DFT results

crystal & space group & case & theory & frequency of the lowest Γ-point optical mode (negative values denote imaginary frequencies) [1/cm] \\
\hline
CoNi2Ga3 & P4/mmm, #123 & at a pressure of 8 GPa & DFT-PBEsol & 119.7 \\
In2Ga2N3As & Pmm2, #25 & under biaxial strain of +1.2% in the (010) plane & PET-OMAD-S (machine-learned potential) & 53.12 \\
PdNiAgIn2 & P3m1, #156 & - & hybrid DFT (HSE06) & 88.93 \\
TiTa2Nb3 & P4/mmm, #123 & uniaxially strained by +3% along [110] & DFT-PBEsol & 48.44 \\